DFT results

Cs2SeSnTe3Zn (space group Cm, monoclinic) / HSE / compression modulus 16 GPa
Cs2Se3TeTi2 (space group P1, triclinic) / HSE / compression modulus 12 GPa